Simulation summary

r²SCAN predicts that Hf<sub>4</sub>CoNiP<sub>2</sub> (space group #6) has a DOS(E<sub>F</sub>) (with SOC) of 0.53 per eV per atom and a cohesion energy calculated with SO coupling of 5.99 eV/atom.

r²SCAN predicts that Ce<sub>6</sub>PuMg<sub>2</sub> (space group #12) has a DOS(E<sub>F</sub>) (with SOC) of 1.42 per eV per atom.

r²SCAN predicts that Ni<sub>5</sub>Pd<sub>2</sub>Pt<sub>2</sub> (space group #12) has a DOS(E<sub>F</sub>) (with SOC) of 1.10 per eV per atom.

r²SCAN predicts that Na<sub>3</sub>Cr<sub>3</sub>TaS<sub>8</sub> (space group #12) has a DOS(E<sub>F</sub>) (with SOC) of 0.13 per eV per atom and a cohesion energy calculated with SO coupling of 4.20 eV/atom.

r²SCAN predicts that ZrPt<sub>3</sub> (space group #194) has a DOS(E<sub>F</sub>) (with SOC) of 0.17 per eV per atom and a cohesion energy calculated with SO coupling of 6.32 eV/atom.

r²SCAN+rVV10 gives tantalum diselenide (space group #166) a DOS(E<sub>F</sub>) (with SOC) of 0.55 per eV per atom.

r²SCAN predicts that Tl<sub>2</sub>RhS<sub>3</sub> (space group #11) has a DOS(E<sub>F</sub>) (with SOC) of 0.37 per eV per atom.

r²SCAN predicts that SrRh<sub>2</sub>SnSb (space group #129) has a DOS(E<sub>F</sub>) (with SOC) of 0.72 per eV per atom.

r²SCAN gives Ta3Ni20B6 (space group Fm-3m) a DOS(E<sub>F</sub>) (with SOC) of 0.63 per eV per atom and a cohesion energy calculated with SO coupling of 5.59 eV/atom.

r²SCAN predicts that LaMgSn<sub>6</sub> (space group #123) has a DOS(E<sub>F</sub>) (with SOC) of 0.50 per eV per atom.

r²SCAN gives MgHf<sub>2</sub>Ga<sub>2</sub> (space group #127) a DOS(E<sub>F</sub>) (with SOC) of 0.33 per eV per atom.

r²SCAN gives Ca<sub>8</sub>GaSn<sub>2</sub> (space group #12) a DOS(E<sub>F</sub>) (with SOC) of 0.45 per eV per atom.

r²SCAN+rVV10 gives AgCuZnSnTe<sub>4</sub> (space group #82) a DOS(E<sub>F</sub>) (with SOC) of 0.03 per eV per atom.

r²SCAN+rVV10 gives Ba<sub>3</sub>WN<sub>3</sub> (space group #176) a DOS(E<sub>F</sub>) (with SOC) of 0.14 per eV per atom.

r²SCAN gives CaMgPtIn (space group #36) a DOS(E<sub>F</sub>) (with SOC) of 0.37 per eV per atom.

r²SCAN gives Ba<sub>2</sub>Pd<sub>6</sub>PtP (space group #12) a DOS(E<sub>F</sub>) (with SOC) of 0.43 per eV per atom.

r²SCAN predicts that Fe2Ir9Cu (space group P4/mmm) has a DOS(E<sub>F</sub>) (with SOC) of 1.02 per eV per atom and a cohesion energy calculated with SO coupling of 5.89 eV/atom.

r²SCAN gives Hf<sub>5</sub>Fe<sub>4</sub>Ir (space group #123) a DOS(E<sub>F</sub>) (with SOC) of 0.35 per eV per atom and a cohesion energy calculated with SO coupling of 5.82 eV/atom.

r²SCAN predicts that Y2NiPt3Al4 (space group P-4m2) has a DOS(E<sub>F</sub>) (with SOC) of 0.59 per eV per atom and a cohesion energy calculated with SO coupling of 5.32 eV/atom.

r²SCAN gives PtHg<sub>2</sub> (space group #123) a DOS(E<sub>F</sub>) (with SOC) of 0.30 per eV per atom.

r²SCAN predicts that LiBaPb2 (space group P21/m) has a DOS(E<sub>F</sub>) (with SOC) of 0.39 per eV per atom.

r²SCAN predicts that Ti<sub>3</sub>Sb<sub>2</sub> (space group #62) has a DOS(E<sub>F</sub>) (with SOC) of 0.53 per eV per atom.

r²SCAN+rVV10 gives Er<sub>5</sub>Bi<sub>3</sub> (space group #62) a DOS(E<sub>F</sub>) (with SOC) of 0.65 per eV per atom.

r²SCAN gives MgGa<sub>6</sub>Sn (space group #38) a DOS(E<sub>F</sub>) (with SOC) of 0.36 per eV per atom.

r²SCAN predicts that TaRhPt<sub>3</sub> (space group #15) has a DOS(E<sub>F</sub>) (with SOC) of 0.91 per eV per atom and a cohesion energy calculated with SO coupling of 6.22 eV/atom.

r²SCAN+rVV10 predicts that CsRhNpS<sub>3</sub> (space group #11) has a DOS(E<sub>F</sub>) (with SOC) of 0.43 per eV per atom.

r²SCAN+rVV10 predicts that CaScTe<sub>2</sub> (space group #166) has a DOS(E<sub>F</sub>) (with SOC) of 0.56 per eV per atom.

r²SCAN predicts that Ba<sub>2</sub>PtCuAl<sub>4</sub> (space group #38) has a DOS(E<sub>F</sub>) (with SOC) of 0.51 per eV per atom.

r²SCAN gives La<sub>6</sub>Ru<sub>3</sub>Bi (space group #11) a DOS(E<sub>F</sub>) (with SOC) of 0.55 per eV per atom.

r²SCAN gives Cu4AuSn (space group F-43m) a DOS(E<sub>F</sub>) (with SOC) of 0.37 per eV per atom.

r²SCAN predicts that La<sub>4</sub>Sn<sub>5</sub>Ge<sub>2</sub> (space group #10) has a DOS(E<sub>F</sub>) (with SOC) of 0.39 per eV per atom.

r²SCAN predicts that double perovskite Sr<sub>2</sub>ZnOsO<sub>6</sub> has a DOS(E<sub>F</sub>) (with SOC) of 0.44 per eV per atom.